First-principles data

[r2SCAN with spin–orbit coupling + a Boltzmann size-effect model] CaRh2Ge2 (I4/mmm, #139), no grain boundaries, completely diffuse surface scattering, orientation average (remark: not checked against measurements; its bulk resistivity comes from a calculation that missed its lab check): 295 K resistivity of a 5 nm-thick film = 32.2 μΩ-cm, 295 K resistivity of a 10 nm-thick film = 23.6 μΩ-cm, 295 K resistivity of a 20 nm-thick film = 18.9 μΩ-cm, 295 K resistivity of a 50 nm-thick film = 15.9 μΩ-cm
[RPBE + a Boltzmann size-effect model] LuIr3B2 (P6/mmm, #191), single-crystalline, (10-11) top surface, I ∥ [-12-10], specularity parameter p = 0 at all surfaces (remark: not checked against measurements; its bulk resistivity comes from a calculation that missed its lab check; the phonons aren't converged; the lattice has imaginary phonons at 295 K in one or more functionals): 295 K resistivity of a 5 nm-thick film = 152 μΩ-cm, 295 K resistivity of a 10 nm-thick film = 133 μΩ-cm, 295 K resistivity of a 20 nm-thick film = 124 μΩ-cm